{"formula": "a Si vacancy near the interface of nitrided SiO2 on the polar faces of 4H-SiC", "case": "6.4 Å into the 4H-SiC from interface 2, the C face, (000-1), of 4H-SiC against nitrided SiO2, at a site bonded to 4 C", "xc": "HSE06 hybrid DFT", "remark": "one site in one model; the defect moves or rebonds away from this site; this method missed its lab check", "transition level above valence band of 4H-SiC (+2/+1) [eV]": 1.35, "transition level below conduction band of 4H-SiC (+2/+1) [eV]": 1.79, "transition level above valence band of amorphous SiO2 (+2/+1) [eV]": 3.69, "transition level below conduction band of amorphous SiO2 (+2/+1) [eV]": 3.78, "transition level above valence band of 4H-SiC (+1/0) [eV]": 2.03, "transition level below conduction band of 4H-SiC (+1/0) [eV]": 1.10}